Computed values

Q: What does Boltzmann transport at a constant relaxation time (r²SCAN's bands fitted to HSE06's, with spin-orbit coupling) give for As2S3 [P63, no. 173] (temperature: 600, bands: hse06, doping: 21)?
A: The (S²σ)_max for hole doping (CRTA, τ = 10 fs, T = 600 K) is 7.1 μW/(cm K²), the doping-optimized p-type power factor along the most favorable axis at 600 K for a 10 fs scattering time is 9.9 μW/(cm K²) and the peak σS² along the most favourable axis relative to σS² along the least favourable axis at equal p-type doping (600 K) is 1.8.

Q: What does Boltzmann transport at a constant relaxation time (r²SCAN's bands fitted to HSE06's, with spin-orbit coupling) give for Cu2CdSiS4 [I-42m, no. 121] (temperature: 600, bands: hse06, doping: 21)?
A: The (S²σ)_max for hole doping (CRTA, τ = 10 fs, T = 600 K) is 71.5 μW/(cm K²), the doping-optimized p-type power factor along the most favorable axis at 600 K for a 10 fs scattering time is 80.6 μW/(cm K²) and the peak σS² along the most favourable axis relative to σS² along the least favourable axis at equal p-type doping (600 K) is 1.5.